{"formula": "PtSi2As4", "sg": "R3", "xc": "r2SCAN+rVV10", "calculated minimum direct band gap [eV]": 1.19}
{"formula": "Na2CdGeS4", "sg": "Pmn21", "xc": "r2SCAN+rVV10", "calculated minimum direct band gap [eV]": 2.21}
{"formula": "Sn3VO5", "sg": "P21/c", "xc": "r2SCAN+U+rVV10", "calculated minimum direct band gap [eV]": 1.14}
{"formula": "Cs2HgS2", "sg": "Cmmm", "xc": "HSE", "calculated minimum direct band gap [eV]": 3.05, "calculated SOC-corrected band gap [eV]": 2.93}